formula, space group, case, functional, remark, result
zinc-blende CdTe, F-43m, Vac_Te-As_Te complex, HSE, shallow levels aren't counted, upper limit of the stable charge-state range 1 e
Pd(IO3)2, Pbca, neodymium dopant on a palladium site, HSE, further charges may be stable; 4f levels left out, E(+/0) - E_VBM 2.04 eV; E_CBM - E(+/0) 0.81 eV
Rh, P63/mmc, "(10-11)-oriented surface, half a plane of Rh termination above Rh and Rh", r²SCAN, -, surface formation energy 2.44 J m⁻²
Cu2HgSiSe2.5S1.5, Pmn21, random alloy, HSE, -, calculated band gap 1.26 eV
Y3Si4, Cmcm, "(100)-oriented surface, Y3Si4 termination above Y3Si4", r²SCAN, -, perpendicular relaxation of the outermost yttrium atoms away from the slab's central plane -0.09 angstrom
VYO4, Cmcm, point defect Y_i, r2SCAN with HSE06 band edges, further charges may be stable, PL band width W(300 K) for hole capture by the +2 state 0.75 eV
Ca2Hf7O16, R-3, "(01-12) surface, ending in O over O, O, Hf and Ca", r²SCAN, -, surface formation energy 1.73 J m⁻²
Cu2CsBr3, Cmcm, "(110)-oriented surface, Br termination above Cs, from the bulk band edges", HSE, -, ionization potential (IP) 5.26 eV